Q: What does HSE give for interstitial Co in monoclinic HfO2 [P21/c] (charge +3, spin 1, about Ci symmetry, nucleus: Co with 4 O at 1.82 to 1.84 Å and 2 Hf at 2.59 Å, part of the defect and with the most spin)?
A: The site spin magnetisation (Voronoi-cell integration) is 1.894 electrons, the net s-electron spin within the atom's projector augmented-wave sphere is 0.035 electrons, the PAW-sphere p spin population of the atom is 0.020 electrons and the d-orbital spin population in the atom's PAW sphere is 1.825 electrons.

Q: What does PBEsol ΔSCF on r2SCAN geometries give for yttrium on the zirconium site (Y_Zr) in ordered Hf₀.₅Zr₀.₅O₂ [Pc] (polar orthorhombic phase, Hf and Zr in alternate (001) planes, charge -1, atom: Hf with 7 O at 2.04 to 2.28 Å, 3.7 Å from the defect) (remark: such values missed their lab check, which had only other elements; the frozen core may make Hf's shifts 10 to 20% too large)?
A: The change in hafnium 4f binding energy from its perfect-crystal value is -0.23 eV.

Task: estimate the HSE result for a platinum substitutional (Pt_Si) in diamond cubic Si [Fd-3m] (charge +1, spin 1/2, about C3v symmetry, nucleus: Si with 4 Si at 2.35 to 2.37 Å, 6.04 Å from the atom with the most spin, mean of 3 alike) (remark: the isotropic part lacks core polarization).
Answer: ²⁹Si principal hyperfine coupling constant (smallest in magnitude) -16.9 MHz, middle principal silicon-29 HFC value by magnitude -17.7 MHz and largest-magnitude principal value of the ²⁹Si hyperfine tensor -33.0 MHz

Q: What does scalar-relativistic ωB97M-V give for an isolated pair of neutral S and Pb atoms (lowest electronic state found, head-on collision, by centre-of-mass energy) (remark: not checked against measurements)?
A: The closest-approach distance at 300 eV is 0.855 angstrom, the closest-approach distance at 1000 eV is 0.614 angstrom and the closest-approach distance at 3000 eV is 0.428 angstrom.

Task: estimate the HSE06 on r2SCAN geometries result for an O atom (bonded to 1 In and 2 Ga at 1.90 to 2.11 Å) in amorphous InGaZnO₄ cooled from the melt at 3 K/ps (defect-free, melt-quenched sample 1) (remark: such values missed their lab check; a learned potential made the glass).
Answer: ¹⁷O quadrupole coupling constant (C_Q) 4.24 MHz

Q: What does r2SCAN+rVV10//PBE0-D3(BJ) give for the gas-phase reaction CH3NCHC(CH2)OH → CH2CCHNCH2 + H2O (remark: not checked against measurements)?
A: The heat of reaction, ΔH, at 298 K is 162.4 kJ/mol.

Task: estimate the r2SCAN+rVV10 result for ClF₃ adsorbate on a fluorinated α-Al₂O₃(0001) slab, 15.3 bridging F atoms/nm² (coverage 0.73 × 10¹⁴ cm⁻², molecular state).
Answer: deformation energy of the surface 0.00 eV, adsorbate strain energy (distortion/interaction analysis) 0.00 eV, adsorbate-surface interaction energy relative to the deformed fragments -0.29 eV, dispersion component of the adsorption energy from the nonlocal correlation functional -0.18 eV, zero-point energy change upon adsorption (ΔZPE) 0.02 eV and ω_max of the adsorbate (harmonic) 742 cm⁻¹

Q: What does PBEsol on r2SCAN+rVV10 geometries give for Sr₅Ti₄O₁₃ in the Ruddlesden-Popper structure ((001) film clamped to the lattice of SrRuO3, space group Ccc2, the ideal Ruddlesden-Popper cell's axes a ≤ b) (remark: not checked against measurements; its symmetry isn't settled)?
A: The a-axis Born effective charge averaged over the O atoms is -3.14 e, the mean oxygen dynamical effective charge along the b axis is -3.14 e and the mean cc component of the Born effective charge tensor of O is -3.01 e.

Task: estimate the HSE06 on r2SCAN+rVV10 geometries result for (Al, Ta):ZrO₂, antipolar orthorhombic Pbca, Al/(all cations) = 12.5%, Ta/(all cations) = 12.5% (zero external stress, random alloy modelled by one Zr₂₄Al₄Ta₄O₆₄ SQS) (remark: not checked against measurements).
Answer: highest occupied level relative to that of the polar Pca2_1 phase, aligned at the anions 0.01 eV and ΔE_CBM vs polar Pca21 phase (anion alignment) -0.24 eV

Q: What does PBE0-D3(BJ)//ωB97X-D3(BJ) give for the gas-phase dissociative electron attachment e⁻ + ZnPh2 → ZnPh⁻ + Ph (remark: not checked against measurements)?
A: The 0 K thermochemical threshold energy is 2.32 eV.

Task: estimate the PBEsol on rescaled r2SCAN geometries result for a free-standing 3.03 nm thick (110) film of Al3Sc [Pm-3m] (21 atomic layers, both faces Al-terminated, 300 K, current along [1-10]) (remark: not checked against measurements).
Answer: ballistic conductance per unit width at E − EF = -0.2 eV 17.5 G₀/nm, ballistic conductance per unit width at E − EF = -0.1 eV 18.3 G₀/nm, ballistic conductance per unit width at E − EF = +0.1 eV 17.7 G₀/nm and ballistic conductance per unit width at E − EF = +0.2 eV 16.1 G₀/nm

Task: estimate the r²SCAN result for interstitial ruthenium diffusion in Ta [P4₂/mnm] (remark: this method missed its lab check).
Answer: height of the highest saddle point above the substitutional configuration of the diffusing atom 4.44 eV

Q: What does transition-state theory on optB88-vdW//r2SCAN+rVV10 give for butanal adsorbed on NH₂/NH₃-terminated AlN(0001), with NH₂ on 3/4 and NH₃ on 1/4 of the topmost Al atoms (supercell area of 1.00 nm²) (remark: not checked against measurements; a lower, reacted state exists; the polar slab has an unscreened field)?
A: The Ea(molecular desorption, 250 °C) in the Arrhenius rate law is 0.47 eV, the log10[k_des,mol (s⁻¹)] at 150 °C is 10.8, the log10[k_des,mol (s⁻¹)] at 250 °C is 11.9, the log10[k_des,mol (s⁻¹)] at 350 °C is 12.6 and the log10[k_des,mol (s⁻¹)] at 450 °C is 13.1.

Task: estimate the r2SCAN+rVV10//rev-vdW-DF2 result for NH₃* + F* → NH₂* + HF* on Al-terminated RuAl(100) (remark: the same calculation in rev-vdW-DF2 missed its lab check; a lower minimum lies just before the saddle).
Answer: energy barrier measured from the isolated adsorbed reactants 1.85 eV

Q: What does ωB97M-V/SMD//B3LYP-D4 with no outer waters give for [Fe(H₂O)₆]²⁺ + C₃H₂O₄²⁻ = [Fe(C₃H₂O₄)(H₂O)₄] + 2 H₂O (aqueous) (ligand, in any protonation state: malonate) (remark: this method missed its lab check; the method's mean absolute error on like measurements is 8.1 log units)?
A: The log stability constant (log₁₀ K) at 25 °C is 12.8 and the ΔrG° at 25 °C is -72.8 kJ/mol.

Q: What does r2SCAN+rVV10 give for the reaction RuO4 → RuO3* + O* at a full inhibitor layer of trichloro(propyl)silane (bound by Si(nPr)Cl3 → SiC3H7Cl2* + Cl*; 2.0 per nm²) on bare copper(111) (supercell area of 1.48 nm²) (remark: not checked against measurements; the inhibitors move aside, over an unknown barrier)?
A: The ΔE, separated reactants → adsorbed products is -4.08 eV.

Task: estimate the r2SCAN+rVV10//rev-vdW-DF2 result for the reaction Al(CH3)2Cl* + CoCl2* → Al(CH3)2Cl2* + CoCl* on Al/Co-terminated CoAl(110) (remark: this method puts whole depositions too far uphill; the energy of spin polarization is rev-vdW-DF2's; a bond is so stretched that an adsorbate may be little more than its pieces; a pose with a barely broken bond is lower; the program warned about an electronic state; the slab's lower magnetic state isn't used).
Answer: surface reaction energy ΔE, each adsorbate in its own cell -0.60 eV

Q: What does transition-state theory on rev-vdW-DF2//r2SCAN+rVV10 give for the reaction Ru(tmm)(CO)3 → Ru(tmm)(CO)2* + CO* (Ru(tmm)(CO)3 = tricarbonyl(trimethylenemethane)ruthenium) at a full inhibitor layer of acetic acid (bound by AcOH → C2H3O* + O* + ½ H2; 3.9 per nm²), less one molecule per cell, on bare molybdenum(110) (surface cell area 1.54 nm², p = 10 Pa) (remark: not checked against measurements; from a constrained structure, not a true saddle; the inhibitors move aside, over an unknown barrier; the top may be a constrained point on the way into the layer; with estimated vibrations)?
A: The log10(r_net / s⁻¹) per site at 150 °C, competing reactions neglected is -12.4, the log10(r_net / s⁻¹) per site at 250 °C, competing reactions neglected is -10.6 and the log10(r_net / s⁻¹) per site at 350 °C, competing reactions neglected is -9.4.

Q: What does r2SCAN+rVV10 give for Al-doped t-Hf₀.₅Zr₀.₅O₂ (P42/nmc) with 6.25% cation substitution, 1.56% charge-compensating and 3.12% uncompensated O vacancies per O site (zero external stress, random alloy modelled by one Hf₁₅Zr₁₅Al₂O₆₁ SQS)?
A: The crystallographic density is 8.027 g/cm³.

Task: estimate the r2SCAN+rVV10 result for m-phase ZrO₂ (P21/c), uncompensated V_O site fraction 1.56% (in-plane lattice fixed to that of the (111)-oriented polar phase under +2% biaxial strain, own lowest-energy orientation, Zr₃₂O₆₃ supercell).
Answer: Born effective charge Z* of Zr (average) 5.28 e and Born effective charge Z* of O (average) -2.68 e

Task: estimate the DD-RSH-CAM result for interstitial Ni in 2H-WS2 [P63/mmc] (remark: a lower state may be missing; a further charge may be stable; this method missed its lab check).
Answer: maximum stable charge state, q_max 1 e and lowest stable defect charge state 0.00 e

Task: estimate the TASK on r2SCAN geometries result for GaAs (F-43m) with 6.25% of the As atoms replaced by Ge (1.4×10²¹ cm⁻³) (periodic neutral impurities, r2SCAN lattice of the undoped host, spin-orbit coupling neglected) (remark: not checked against measurements).
Answer: conduction band energy at the L point with respect to the CBM in the pristine host 0.340 eV and change from undoped to doped in the band-edge-referenced energy of the L conduction valley -0.042 eV

Task: estimate the HISS result for one F atom replacing one O atom in amorphous In-Ga-Zn oxide (In:Ga:Zn atomic ratio 1:3:2) (n-type limit (EF at the CBM), ½F₂ and ½O₂ reservoirs, O site with pre-defect bonds Ga–O 1.86, 1.87, 2.19 Å and In–O 2.30 Å) (remark: a learned potential made the glass; not checked against measurements; one site in one model).
Answer: formation energy in charge state +1 0.22 eV

Task: estimate the detailed balance with unit sticking on RPBE//rev-vdW-DF2 result for SiH3Cl adsorbed on Si-terminated Mo3Si(110) (remark: the same calculation in rev-vdW-DF2 missed its lab check on binding energies).
Answer: log10 k_des (s⁻¹) at 200 °C 7.8, log10 k_des (s⁻¹) at 300 °C 9.3 and log10 k_des (s⁻¹) at 400 °C 10.4